Computed values

Task: estimate the LDA result for TiVO4 (P21/c) (under biaxial strain of +1% in the (001) plane).
Answer: longest distance from O to its first shell of neighbours 1.960 Å and strain normal to the (001) plane -0.792 %

Q: What does PBEsol give for MgCoO2 (Pmc21) (under biaxial strain of -0.75% in the (001) plane)?
A: The longest distance from O to its first shell of neighbours is 1.982 Å and the strain normal to the (001) plane is 0.864 %.

Q: What does PBEsol give for GeSi2O6 (C2) (under biaxial strain of +3% in the (001) plane) (remark: doubtful)?
A: The longest distance from O to its first shell of neighbours is 1.760 Å.

Q: What does PBEsol give for Li3PO4 (Pnma) (-1% biaxial strain in the (001) plane)?
A: The longest distance from O to its first shell of neighbours is 1.554 Å and the strain normal to the (001) plane is 0.742 %.

Task: estimate the PBE result for TaNbO5 (P21/m) (uniaxially strained by +1.2% along [010]).
Answer: longest distance from O to its first shell of neighbours 2.174 Å and mean transverse strain -0.112 %

Q: What does PBE give for IrMoO5 (Amm2) (under biaxial strain of +1.5% in the (001) plane)?
A: The longest distance from O to its first shell of neighbours is 2.062 Å and the strain normal to the (001) plane is -0.584 %.

Task: estimate the PBEsol result for Ca2RuO4 (Cmce).
Answer: longest distance from O to its first shell of neighbours 2.250 Å

Task: estimate the PBEsol result for Ta2O5 (Pmm2) (under biaxial strain of +3.6% in the (001) plane).
Answer: longest distance from O to its first shell of neighbours 2.090 Å and strain normal to the (001) plane -1.915 %